Simulation summary

Task: estimate the r²SCAN result for Ca4Cu3Zn5 (Pm).
Answer: average volume per atom 19.7 Å3/atom

Q: What does r²SCAN give for CsRu2As2 (I4/mmm)?
A: The average volume per atom is 24.4 Å3/atom.

Q: What does r2SCAN+rVV10 give for Na2GeS3 (Cc)?
A: The average volume per atom is 24.3 Å3/atom.

Task: estimate the r²SCAN result for BiTlCs2Cl6 (Fm-3m).
Answer: average volume per atom 37.4 Å3/atom

Q: What does HSEsol give for Zn2BPS6 (C2)?
A: The average volume per atom is 19.1 Å3/atom.

Task: estimate the r2SCAN+U result for KMoO5PCl (P4/nmm).
Answer: average volume per atom 17.0 Å3/atom

Task: estimate the HSE06+D3 result for Tl7O2F3 (R3m).
Answer: average volume per atom 22.6 Å3/atom

Task: estimate the r2SCAN+rVV10 result for AuLuSe2 (Pnma).
Answer: average volume per atom 24.7 Å3/atom

Q: What does r2SCAN+rVV10 give for BeBiCl5 (C2/c)?
A: The average volume per atom is 25.4 Å3/atom.

Q: What does r²SCAN give for Sn3PbCs4 (Cc)?
A: The average volume per atom is 49.8 Å3/atom.

Q: What does GGA-PBE give for SmKSe4 (P4/nbm)?
A: The average volume per atom is 28.3 Å3/atom.

Q: What does r2SCAN+U give for Mn2CaSrO6 (P-6m2)?
A: The average volume per atom is 11.9 Å3/atom.